{"formula": "AlN:Li,Si (4.17 and 8.33 cat%, respectively), layered hexagonal structure with the layers fixed flat", "case": "fully relaxed, single Al42Si4Li2N48 SQS", "xc": "PBEsol", "remark": "not checked against measurements", "a-axis length [Å]": 3.294, "c-axis lattice constant [Å]": 4.126}
{"formula": "the gas-phase ligand exchange MoHCl3 + BH3 → MoH2Cl2 + BH2Cl", "xc": "collision-limit rate theory on PBE0-D3(BJ)//ωB97X-D3(BJ)", "remark": "not checked against measurements; no saddle was found, and the real rate may be far lower", "upper limit to log₁₀ k at 100 °C (high-pressure limit, k in cm³ molecule⁻¹ s⁻¹)": -14.1, "upper limit to log₁₀ k at 200 °C (high-pressure limit, k in cm³ molecule⁻¹ s⁻¹)": -12.8, "upper limit to log₁₀ k at 300 °C (high-pressure limit, k in cm³ molecule⁻¹ s⁻¹)": -11.9, "upper limit to log₁₀ k at 400 °C (high-pressure limit, k in cm³ molecule⁻¹ s⁻¹)": -11.3}
{"formula": "W", "sg": "Im-3m", "case": "ordered Ni-for-W substitution (1 per 16 W sites), W15Ni (Pm-3m), neutral cell, [100] uniaxial tension with lateral and shear stresses relaxed", "xc": "r2SCAN", "ΔV/V_0 at 13.5% tensile strain [%]": 4.0, "ΔV/V_0 at 15% tensile strain [%]": 4.1, "ΔV/V_0 at 17.5% tensile strain [%]": 4.0}
{"formula": "gaseous doublet Co(SiH3)2Cl2", "xc": "ωB97X-D3(BJ)", "remark": "a species has a lower, rearranged form; a species is a high-lying doublet, not what would really form", "dipole moment μ [D]": 1.62}
{"formula": "LaF3 surface with (0001) orientation", "case": "ligand transfer F* + Al(CH3)2(OCH3) → OCH3* + AlF(CH3)2, which hands OCH3 to a top La atom (originally bonded to 9 F), lateral cell area of 1.33 nm²", "xc": "ωB97M-V//r2SCAN+rVV10", "remark": "not checked against measurements", "reactant adsorption energy before reaction (negative means binding) [eV]": -2.28}
{"formula": "HfO2/SiO2 on Si0.75Ge0.25(001) pseudomorphically strained to Si", "case": "Si atom (bonded to 1 H at 1.47 Å, 2 Si at 2.31 to 2.33 Å and 1 Ge at 2.39 Å; bonded to the added H; 1.5 Å into the Si0.75Ge0.25 from the Si0.75Ge0.25/SiO2 interface at the channel's upper face) at a Si vacancy with added 4 H (charge 0; 3.0 Å into the Si0.75Ge0.25 from the Si0.75Ge0.25/SiO2 interface at the channel's upper face) in a stack", "xc": "PBEsol ΔSCF on HSE06 geometries", "remark": "atoms' shifts narrowly missed their lab check; one small model of the interface; the alloy is an ordered stand-in; the frozen core made Si's shifts 12% too large in test molecules", "Si 2p core-level shift relative to the mean binding energy inside defect-free Si0.75Ge0.25 [eV]": -0.13, "silicon 2p chemical shift excluding final-state screening, referred to the average photoemission line inside the Si0.75Ge0.25 without the defect [eV]": -0.44, "total Si 2p BE shift minus its initial-state part (ref. mean line inside defect-free Si0.75Ge0.25) [eV]": 0.31}
{"formula": "gas-phase reaction Rh(C2H5C5H4)(CO)2 + HCl → RhCl(CO)2 + C2H5C5H5", "case": "EtCpH: 1-ethylcyclopentadiene", "xc": "ωB97M-V//ωB97X-D3(BJ)", "Eckart tunneling coefficient of the highest-lying transition state at 100 °C": 1, "Eckart tunneling coefficient of the highest-lying transition state at 200 °C": 1, "Eckart tunneling coefficient of the highest-lying transition state at 300 °C": 1, "Eckart tunneling coefficient of the highest-lying transition state at 400 °C": 1}
{"formula": "β-Si3N4(0001) with surface densities of 6.0 nm⁻² for NH2 and 6.0 nm⁻² for NH", "case": "band of the symmetric N-H stretch of weakly hydrogen-bonded NH2 bonded to Si (one mode per cell) at the reacting site before the step N-H* + B2H6 → N-B2H5* + H2, lateral cell size 1.5 nm²", "xc": "PBEsol", "remark": "such values missed their lab check in r2SCAN+rVV10", "harmonic frequency ω [cm⁻¹]": 3367}
{"formula": "V_N–2H complex near the Si2N2O/Si(001) interface", "case": "0.2 angstroms inside the silicon from interface 1", "xc": "TASK", "remark": "one site in one model; the passivant doesn't stay bonded at the defect; the same calculation in HSE06 missed its lab check", "(+1/0) charge transition level above the Si VBM [eV]": 0.38}
{"formula": "an N vacancy with added 2 H near the interface of pseudomorphic Al0.25Ga0.75N on GaN(0001)", "case": "1.6 Å into the GaN from interface 1, the Ga face, (0001), of GaN against Al0.25Ga0.75N", "xc": "HSE06", "remark": "one site in one model", "total spin moment in charge state -1 [μ_B]": 0.00}
{"formula": "bare rutile SnO2(110)", "case": "etch step CCl4(g) → CCl3 (near the surface, with no covalent bond to it) + Cl (on 1 Sn), where the CCl3 is held as a cation (CCl4 breaking its C-Cl bond), 1.29 nm² cell", "xc": "HSE06-D3(BJ)//r2SCAN+rVV10", "remark": "sensitive to the slab's thickness; the product is barely a minimum", "calculated band gap of the thin slab with adsorbed products, including surface states [eV]": 1.82}
{"formula": "reaction AlH3(N(CH3)3)* → AlH2(N(CH3)3)* + H* on Al-terminated RuAl(100) precovered with 2.5 (EtCp) per nm²", "case": "simulation cell of 1.61 nm² in the surface plane", "xc": "rev-vdW-DF2", "remark": "this method missed its lab check on clean surfaces' barriers; the layer rearranges into a higher form than its reference, and a lower one may exist; the search may have missed a lower arrangement of the layer", "energy barrier for the surface reaction from the adsorbed initial state [eV]": 1.30}
{"formula": "amorphous form of Ga2O3", "case": "Ga atom (bonded to 4 O; to 5 O without the defect; 3.98 Å from the defect) at an O vacancy (charge +2; the missing O was bonded to 3 Ga; nearest metals Ga at 2.4 Å, Ga at 2.5 Å, Ga at 2.7 Å, Ga at 3.1 Å and Ga at 3.7 Å)", "xc": "HSE06 on r2SCAN geometries", "remark": "such values missed their lab check; a learned potential made the glass; includes a lasting rearrangement of the glass", "⁷¹Ga quadrupolar coupling constant C_Q [MHz]": 31.3}
{"formula": "2H-WS2 (P63/mmc) with Cl on 1% of the S sites (3.7×10²⁰ cm⁻³)", "case": "bulk layered crystal, periodic array of neutral dopants, at the undoped r2SCAN+rVV10 lattice, site symmetry m, no spin-orbit coupling", "xc": "r2SCAN on r2SCAN+rVV10 geometries", "remark": "not checked against measurements; another form is close in energy, and other methods may prefer it; other states lie between the host-like edges", "calculated minimum filled-to-empty band gap E_gap of the doped material across the Brillouin-zone sampling points [eV]": 0.344}
{"formula": "gaseous SiF3(OiPr)", "case": "name: trifluoro(isopropoxy)silane", "xc": "G0W0@ωB97X-D3(BJ)//ωB97X-D3(BJ)", "ionization energy of occupied level 13, counted from the highest, degenerate levels grouped [eV]": 18.3, "ionization energy of occupied level 14, counted from the highest, degenerate levels grouped [eV]": 18.4, "ionization energy of occupied level 15, counted from the highest, degenerate levels grouped [eV]": 19.9}
{"formula": "adsorbed Ru monomer on C-modified Ir(111) (¼ ML C)", "xc": "r2SCAN+rVV10", "remark": "the added element's arrangement is assumed", "distance to the closest C atom at the transition state for the easiest surface hop [Å]": 1.87, "vertical distance above the clean surface's outermost atom at the saddle of the minimum-barrier hop [Å]": 0.94, "Bader charge at the saddle point for the most favorable hop [e]": 0.50, "unsigned Hirshfeld spin moment of the adatom in the transition state for the easiest hop [μ_B]": 1.40}
{"formula": "a-In–Ga–Zn–O with cation ratio In:Ga:Zn = 2:1:3", "case": "O atom (neighbours Zn at 1.93 Å (which has 4 O), Zn at 2.01 Å (3 O), Zn at 2.07 Å (4 O), In at 2.21 Å (6 O); 3.2 Å from the defect) at interstitial H (charge -1; as H on metal; nearest metals Zn at 1.7 Å, Zn at 1.9 Å, Zn at 2.5 Å, Zn at 2.8 Å and Zn at 3.1 Å)", "xc": "HSE06 on r2SCAN geometries", "remark": "such values missed their lab check; a learned potential made the glass; usually not the lowest form at this charge; includes a lasting rearrangement of the glass", "oxygen-17 quadrupolar coupling C_Q [MHz]": 2.63, "quadrupolar asymmetry parameter η_Q": 0.55}
{"formula": "amorphous Ga-Zn oxide (Ga:Zn = 1:2)", "case": "O atom (bonded to 2 Ga and 1 Zn; 3.54 Å from the defect) at an O vacancy (charge +2; the missing O was bonded to 4 Zn; nearest metals Zn at 1.9 Å, Zn at 2.1 Å, Zn at 2.4 Å, Zn at 3.0 Å and Zn at 3.3 Å)", "xc": "r2SCAN", "remark": "such values missed their lab check; a learned potential made the glass", "oxygen-17 quadrupolar coupling C_Q [MHz]": 4.35, "quadrupolar asymmetry parameter η_Q": 0.89}
{"formula": "diffusion of the Ti vacancy along the Σ5 (210)[001] symmetric tilt grain boundary in rock-salt TiN", "xc": "r2SCAN", "remark": "not checked against measurements", "migration barrier E_m, [001] direction [eV]": 3.18, "migration barrier E_m, [1-20] direction [eV]": 3.14, "minimum migration barrier over directions, relative to the bulk value [eV]": -0.73, "migration barrier in the easiest direction minus the bulk's, plus the segregation energy [eV]": -1.01}
{"formula": "F_i in a-In-Ga-Zn-O (In:Ga:Zn = 2:1:1)", "case": "site where it relaxes to a fluoride ion in charge state -1, F coordinated to two In atoms at 2.22 and 2.23 Å, E_F at the CBM, relative to ½F2", "xc": "HSE06", "remark": "a learned potential made the glass; not checked against measurements; one site in one model", "formation energy of the defect in the -1 charge state [eV]": -3.11}
{"formula": "m-ZrO2", "case": "(Ta_{Zr} + N_{O}) complex, charge +1, spin 1/2, on the O site with 3 Zr at a mean 2.09 Å, about C1 symmetry, nucleus: Zr with 6 O at 2.03 to 2.26 Å and 1 N at 2.25 Å, 2.25 Å from the atom with the most spin", "xc": "HSE06", "remark": "not checked against measurements; this charge is never the stable one", "C_Q(⁹¹Zr) [MHz]": -25.7, "electric field gradient asymmetry parameter": 0.69}
{"formula": "rutile GeO2 (P42/mnm) with Mo on 4.17% of the Ge sites (1.5×10²¹ cm⁻³)", "case": "periodic array of neutral dopants, at the undoped r2SCAN lattice, no spin-orbit coupling", "xc": "r2SCAN", "remark": "not checked against measurements", "Mo-projected weight of the conduction-band edge [%]": 0.6, "CBM spin splitting (minority − majority) [eV]": 0.016}
{"formula": "interstitial N at the coincidence interface of RuAl(110) with O-terminated α-quartz SiO2(0001)", "case": "most stable interstitial site, one solute atom per 1.26 nm², matched at 10:6 surface cells, rotated by 0°, SiO2 strained by 1.1% and -1%", "xc": "r2SCAN", "remark": "not checked against measurements; an idealized interface, with no sites tried inside the SiO2; the partner has distorted; may not be fully relaxed; the host has moments that may be an artifact; the interface was relaxed in a higher electronic state", "segregation energy relative to an interstitial site in bulk RuAl (negative = favourable) [eV]": -1.53}
{"formula": "one O atom on free-standing graphene with a Stone-Wales defect", "xc": "transition-state theory on HSE06-D3(BJ) on r2SCAN+rVV10 geometries", "remark": "not checked against measurements; bonds of the sheet break open; only between two bound sites, not for getting free; rough, by a factor of ten or more; no tunnelling", "log10 of the rate constant in s⁻¹ for crossing the barrier through the sheet from the landing site at 25 °C": -25.1, "log10 of the rate constant in s⁻¹ for crossing the barrier through the sheet from the landing site at 400 °C": -3.9}